At the r2SCAN + transition-state theory level, H interstitial in low-density amorphous InGaZnO4 (4.75 g/cm³) (model 1 (168 atoms/cell)) (remark: a learned potential made the glass; the activation energy is too high, to judge by measurements) shows a lg(D / cm² s⁻¹) at 100 °C for q = +1 of -15.8, a lg(D / cm² s⁻¹) at 200 °C for q = +1 of -12.9, a lg(D / cm² s⁻¹) at 300 °C for q = +1 of -11.0 and a lg(D / cm² s⁻¹) at 400 °C for q = +1 of -9.7.